DFT results

## cubic cadmium monosulfide [F-43m], nitrogen interstitial
r2SCAN with HSE06 band edges results
remark: a lower state may be missing
zero-phonon line for hole capture in charge state 0: 1.45 eV
structural relaxation energy after a defect of charge 0 captures a hole: 0.61 eV
average phonon energy for hole capture in charge state 0: 56 meV
classical hole capture barrier from the configuration coordinate diagram (initial charge 0): 0.29 eV
PL FWHM (300 K, hole capture, initial charge 0): 0.49 eV

## α-Al2O3 [R-3c], interstitial Au
r2SCAN with HSE06 band edges results
remark: a lower state may be missing; the carriers may be the host's own; the guest may have taken a host atom's site
ZPL position for electron capture by a center of charge +2: 5.01 eV
Franck–Condon relaxation energy on electron trapping by the +2 charge state: 1.56 eV
mean phonon energy ħω for electron capture at q = +2: 70 meV
classical barrier for nonradiative electron capture in the +2 charge state: 1.90 eV
emission linewidth at 300 K for electron capture by the +2 charge state: 0.83 eV

## zircon-type hafnium(IV) silicate, substitutional titanium impurity at the silicon site
DD-RSH-CAM results
remark: this method missed its lab check on levels
zero-phonon line for hole capture in charge state -1: 6.30 eV
structural relaxation energy after a defect of charge -1 captures a hole: 1.38 eV
average phonon energy for hole capture in charge state -1: 95 meV
lower bound on the electron–phonon coupling strength (Huang–Rhys S) for hole capture at defect charge -1: 14.6
classical hole capture barrier from the configuration coordinate diagram (initial charge -1): 4.40 eV
luminescence band maximum for radiative capture of a hole by the defect with charge -1: 4.92 eV

## rhombohedral barium metatitanate, substitutional indium impurity at the barium site
HSE06 results
remark: a charge may not be stable; this method missed its lab check on levels
zero-phonon line for hole capture in charge state 0: 2.78 eV
structural relaxation energy after a defect of charge 0 captures a hole: 1.18 eV
average phonon energy for hole capture in charge state 0: 43 meV
lower bound on the electron–phonon coupling strength (Huang–Rhys S) for hole capture at defect charge 0: 27.2
classical hole capture barrier from the configuration coordinate diagram (initial charge 0): 0.55 eV
luminescence band maximum for radiative capture of a hole by the defect with charge 0: 1.61 eV

## monoclinic As2Se3 [P21/c], interstitial Ru
HSE06 results
remark: a lower state may be missing; a charge may not be stable; this method missed its lab check on levels
zero-phonon line for hole capture in charge state 0: 1.06 eV
structural relaxation energy after a defect of charge 0 captures a hole: 0.79 eV

## InAl7N8 [Cm], substitutional calcium impurity at the aluminum site, an ordered alloy, on the 2a site with 4 N neighbours at a mean 1.91 Å
DD-RSH-CAM results
remark: this method missed its lab check on levels
ZPL position for electron capture by a center of charge 0: 3.78 eV
Franck–Condon relaxation energy on electron trapping by the 0 charge state: 0.76 eV
mean phonon energy ħω for electron capture at q = 0: 68 meV
lower-bound estimate of the Huang–Rhys parameter S for electron trapping in charge state 0: 11.1
classical barrier for nonradiative electron capture in the 0 charge state: 3.00 eV
PL peak position for radiative electron capture by the 0 charge state: 3.02 eV

## aluminium nitride, nickel interstitial
HSE06 results
remark: a lower state may be missing; this method missed its lab check on levels
zero-phonon line for hole capture in charge state 0: 3.04 eV
structural relaxation energy after a defect of charge 0 captures a hole: 0.96 eV
average phonon energy for hole capture in charge state 0: 77 meV
lower bound on the electron–phonon coupling strength (Huang–Rhys S) for hole capture at defect charge 0: 12.5
classical hole capture barrier from the configuration coordinate diagram (initial charge 0): 1.13 eV
luminescence band maximum for radiative capture of a hole by the defect with charge 0: 2.08 eV

## beta-trisilicon tetranitride, arsenic interstitial
r2SCAN with HSE06 band edges results
remark: a lower state may be missing
ZPL position for electron capture by a center of charge +1: 2.90 eV
Franck–Condon relaxation energy on electron trapping by the +1 charge state: 1.23 eV
mean phonon energy ħω for electron capture at q = +1: 63 meV
classical barrier for nonradiative electron capture in the +1 charge state: 0.57 eV
emission linewidth at 300 K for electron capture by the +1 charge state: 0.71 eV

## aluminium arsenide, substitutional silicon impurity at the arsenic site
DD-RSH-CAM results
remark: this method missed its lab check on levels
ZPL position for electron capture by a center of charge 0: 1.44 eV
Franck–Condon relaxation energy on electron trapping by the 0 charge state: 0.28 eV
mean phonon energy ħω for electron capture at q = 0: 43 meV
lower-bound estimate of the Huang–Rhys parameter S for electron trapping in charge state 0: 6.6
classical barrier for nonradiative electron capture in the 0 charge state: 1.21 eV
PL peak position for radiative electron capture by the 0 charge state: 1.16 eV

## red copper oxide [Pn-3m], substitutional indium impurity at the copper site
r2SCAN with HSE06 band edges results
ZPL position for electron capture by a center of charge +1: 1.28 eV
Franck–Condon relaxation energy on electron trapping by the +1 charge state: 0.15 eV
mean phonon energy ħω for electron capture at q = +1: 35 meV
classical barrier for nonradiative electron capture in the +1 charge state: 2.16 eV
emission linewidth at 300 K for electron capture by the +1 charge state: 0.22 eV

## ZrO2 [P42/nmc], interstitial Ni
r2SCAN with HSE06 band edges results
remark: a lower state may be missing
zero-phonon line for hole capture in charge state +1: 3.47 eV
structural relaxation energy after a defect of charge +1 captures a hole: 1.25 eV
average phonon energy for hole capture in charge state +1: 51 meV
lower bound on the electron–phonon coupling strength (Huang–Rhys S) for hole capture at defect charge +1: 24.7
classical hole capture barrier from the configuration coordinate diagram (initial charge +1): 0.98 eV
PL FWHM (300 K, hole capture, initial charge +1): 0.68 eV

## 3R-MoS2 [R3m], interstitial B
r2SCAN+rVV10 with HSE06 band edges results
remark: a lower state may be missing; a charge may not be stable
ZPL position for electron capture by a center of charge 0: 0.72 eV
Franck–Condon relaxation energy on electron trapping by the 0 charge state: 0.05 eV
emission linewidth at 300 K for electron capture by the 0 charge state: 0.12 eV

## YAG (yttrium aluminium garnet), substitutional nickel impurity at the aluminum site, on the 16a site with 6 O neighbours at a mean 1.92 Å
DD-RSH-CAM results
remark: this method missed its lab check on levels
ZPL position for electron capture by a center of charge 0: 5.15 eV
Franck–Condon relaxation energy on electron trapping by the 0 charge state: 1.21 eV
mean phonon energy ħω for electron capture at q = 0: 80 meV
lower-bound estimate of the Huang–Rhys parameter S for electron trapping in charge state 0: 15.1
classical barrier for nonradiative electron capture in the 0 charge state: 3.22 eV
PL peak position for radiative electron capture by the 0 charge state: 3.94 eV

## α-AlF3 [R-3c], S on F's site
r2SCAN with HSE06 band edges results
remark: this method missed its lab check on levels
zero-phonon line for hole capture in charge state -1: 6.50 eV
structural relaxation energy after a defect of charge -1 captures a hole: 1.47 eV
average phonon energy for hole capture in charge state -1: 70 meV
lower bound on the electron–phonon coupling strength (Huang–Rhys S) for hole capture at defect charge -1: 21.0
classical hole capture barrier from the configuration coordinate diagram (initial charge -1): 4.31 eV
PL FWHM (300 K, hole capture, initial charge -1): 0.81 eV

## beta-Ga2O3 [C2/m], interstitial Ni
r2SCAN with HSE06 band edges results
remark: a lower state may be missing
zero-phonon line for hole capture in charge state +1: 2.49 eV
structural relaxation energy after a defect of charge +1 captures a hole: 1.57 eV
PL FWHM (300 K, hole capture, initial charge +1): 0.73 eV

## GaAl7N8 [Cm], substitutional boron impurity at the nitrogen site, an ordered alloy, on the 4b site with 3 Al + 1 Ga neighbours at a mean 1.90 Å
r2SCAN with HSE06 band edges results
zero-phonon line for hole capture in charge state -1: 2.85 eV
structural relaxation energy after a defect of charge -1 captures a hole: 0.68 eV
average phonon energy for hole capture in charge state -1: 72 meV
lower bound on the electron–phonon coupling strength (Huang–Rhys S) for hole capture at defect charge -1: 9.5
classical hole capture barrier from the configuration coordinate diagram (initial charge -1): 1.73 eV
PL FWHM (300 K, hole capture, initial charge -1): 0.55 eV

## hafnium(IV) oxide [Pca21], silicon interstitial
r2SCAN with HSE06 band edges results
remark: a lower state may be missing
zero-phonon line for hole capture in charge state 0: 4.41 eV
structural relaxation energy after a defect of charge 0 captures a hole: 1.70 eV
PL FWHM (300 K, hole capture, initial charge 0): 0.78 eV

## bixbyite dysprosium sesquioxide, substitutional gallium impurity at the dysprosium site, on the 8a site with 6 O neighbours at a mean 2.28 Å
r2SCAN with HSE06 band edges results
zero-phonon line for hole capture in charge state -2: 4.25 eV
structural relaxation energy after a defect of charge -2 captures a hole: 1.43 eV
average phonon energy for hole capture in charge state -2: 40 meV
lower bound on the electron–phonon coupling strength (Huang–Rhys S) for hole capture at defect charge -2: 36.2
classical hole capture barrier from the configuration coordinate diagram (initial charge -2): 1.39 eV
PL FWHM (300 K, hole capture, initial charge -2): 0.70 eV

## 4H-carborundum [P63mc], substitutional tantalum impurity at the silicon site, on the 2a site with 4 C neighbours at a mean 1.88 Å
DD-RSH-CAM results
remark: a lower state may be missing
zero-phonon line for hole capture in charge state 0: 2.62 eV
structural relaxation energy after a defect of charge 0 captures a hole: 0.39 eV
average phonon energy for hole capture in charge state 0: 83 meV
lower bound on the electron–phonon coupling strength (Huang–Rhys S) for hole capture at defect charge 0: 4.7
classical hole capture barrier from the configuration coordinate diagram (initial charge 0): 3.21 eV
luminescence band maximum for radiative capture of a hole by the defect with charge 0: 2.24 eV

## 2H-molybdenum(IV) selenide [P63/mmc], silicon interstitial
r2SCAN+rVV10 with HSE06 band edges results
remark: a lower state may be missing
zero-phonon line for hole capture in charge state -2: 0.77 eV
structural relaxation energy after a defect of charge -2 captures a hole: 0.08 eV
average phonon energy for hole capture in charge state -2: 19 meV
lower bound on the electron–phonon coupling strength (Huang–Rhys S) for hole capture at defect charge -2: 4.4
classical hole capture barrier from the configuration coordinate diagram (initial charge -2): 1.43 eV
PL FWHM (300 K, hole capture, initial charge -2): 0.16 eV

## quartz (silicon(IV) oxide) [P3221], substitutional fluorine impurity at the oxygen site
r2SCAN with HSE06 band edges results
remark: this method missed its lab check on levels
zero-phonon line for hole capture in charge state -1: 5.01 eV
structural relaxation energy after a defect of charge -1 captures a hole: 2.75 eV
average phonon energy for hole capture in charge state -1: 62 meV
classical hole capture barrier from the configuration coordinate diagram (initial charge -1): 0.47 eV
PL FWHM (300 K, hole capture, initial charge -1): 1.06 eV

## zinc monoxide, substitutional manganese impurity at the zinc site
r2SCAN with HSE06 band edges results
remark: this method missed its lab check on levels
zero-phonon line for hole capture in charge state 0: 1.41 eV
structural relaxation energy after a defect of charge 0 captures a hole: 0.61 eV
average phonon energy for hole capture in charge state 0: 42 meV
lower bound on the electron–phonon coupling strength (Huang–Rhys S) for hole capture at defect charge 0: 14.5
classical hole capture barrier from the configuration coordinate diagram (initial charge 0): 0.26 eV
PL FWHM (300 K, hole capture, initial charge 0): 0.46 eV

## C [Fd-3m], interstitial F
DD-RSH-CAM results
remark: a lower state may be missing; not converged with the cell's size; this method missed its lab check on levels
zero-phonon line for hole capture in charge state -1: 5.17 eV
structural relaxation energy after a defect of charge -1 captures a hole: 0.26 eV
average phonon energy for hole capture in charge state -1: 135 meV
lower bound on the electron–phonon coupling strength (Huang–Rhys S) for hole capture at defect charge -1: 1.9
classical hole capture barrier from the configuration coordinate diagram (initial charge -1): 22.85 eV
luminescence band maximum for radiative capture of a hole by the defect with charge -1: 4.91 eV

## zinc monoselenide, substitutional titanium impurity at the zinc site
r2SCAN with HSE06 band edges results
remark: this method missed its lab check on levels
zero-phonon line for hole capture in charge state 0: 1.48 eV
structural relaxation energy after a defect of charge 0 captures a hole: 0.31 eV
average phonon energy for hole capture in charge state 0: 25 meV
lower bound on the electron–phonon coupling strength (Huang–Rhys S) for hole capture at defect charge 0: 12.5
classical hole capture barrier from the configuration coordinate diagram (initial charge 0): 1.12 eV
PL FWHM (300 K, hole capture, initial charge 0): 0.31 eV